{"formula": "transition state for the gas-phase protolysis reaction SiH2IOCH3 + CH3OH → SiH2(OCH3)2 + HI", "case": "on the S = 0 spin surface", "xc": "ωB97X-D3(BJ)", "H-I distance (forming bond) [Å]": 2.36, "H-I Mayer bond order (forming bond)": 0.15}